* PbGe₅O₁₂ (P3̄1m): r²SCAN E_form -1.62 eV/atom